rhombohedral B5P3Sb2 (space group R3m)
functional: SevenNet-0+D3(BJ) (machine-learned potential)
remark: without LO-TO splitting
highest zone-center phonon: 728 cm-1

monoclinic AlLu3C2F4 (space group Cm), in the unit cell of Lu3ScC2F4
functional: r2SCAN+D3(BJ)
mean electronic relative permittivity: 4.835
long-wavelength refractive index (mean over directions): 2.199

Ru5Pb3 (space group Cmmm)
functional: GGA-PBEsol
volume: 16.7 Å³/atom

cubic Cr8N (space group Fm-3m)
functional: MACE-MPA-0 (machine-learned potential)
volume: 11.4 Å³/atom

TaAlCo4 (space group F-43m), on the lattice of TaNiCo4
functional: PBEsol+DMFT
largest lasting moment of a d shell in the paramagnet: 0.255 μB
largest instantaneous moment of a d shell: 1.456 μB
mass enhancement of the quasiparticles: 1.454

orthorhombic Al2Ga3InSb6 (space group Pmm2)
functional: HSE06 hybrid DFT
calculated smallest direct gap: 0.910 eV

Ta2Li (space group P21/m), on the lattice of Ta2Cu
functional: MACE-MPA-0 (machine-learned potential)
remark: without LO-TO splitting
highest zone-center phonon: 415 cm-1

tetragonal Al4ScN5 (space group I-4m2)
functional: GGA-PBEsol
elastic constant C33: 262.2 GPa
elastic constant C44: 92.07 GPa
Poisson's ratio (Hill average): 0.309
longitudinal speed of sound in a polycrystal: 9.459 km/s
transverse speed of sound in a polycrystal: 4.969 km/s
elastic Debye temperature: 740.2 K